Calculated properties

[r2SCAN+U] CsFeCrO4 (space group Pna21, orthorhombic): magnetic moment per atom = 0.43 μ_B/atom
[r2SCAN] CmW4C4 (space group I4/m): E_form = -0.14 eV per atom